{"formula": "LaYMo2N6", "sg": "Pbcn", "xc": "r2SCAN meta-GGA", "ΔH_f [eV atom⁻¹]": -1.1}